ordered K0.5Na0.5CuTe in P-3m1, #164, (11-20)-oriented surface, t_film = 6.6 Å | HSE06 | ionization potential 4.99 eV